DFT results

Compound  Space group  System  Functional  Remark  Calculated energy gap [eV]
ScAl6BN8  P3m1  -  DD-r2SCANH  -  4.78
Pd7Cd  Fm-3m  under biaxial strain of -2.4% in the (110) plane  HISS  -  0.00
NiGaF6  R-3  collinear AFM, moments changing sign from one (0001) plane to the next  PBEsol  doubtful: the cells may be in different spin or electronic states, so their differences needn't come from the stated change  0.00
Zn2In2S2Se3  P-3m1  -  LDA (VWN)  doubtful: the gap is so narrow that the bands may be crossed or inverted  0.11